When MgCd2Hg2Te5 (I-4m2) (+2% uniaxial strain along [001]) is calculated with PET-MAD-S 1.6 (machine-learned potential), the volume per atom is 35 A^3/atom.

When Sr4In2C (I4_1/amd) is calculated with r²SCAN, the volume per atom is 32 A^3/atom.

We ran optPBE-vdW on ordered CaAl1.5Ga2.5 (P2) and found that its volume per atom is 21 A^3/atom.

When CoPtAl2 (P2_1) (-1.5% uniaxial strain along [100]) is calculated with GGA-PBEsol, the volume per atom is 13 A^3/atom.